Calculated properties

1. Sc6SnSiO2 (Fm-3m, no. 225): HSE12s volume 16.6 Å³/atom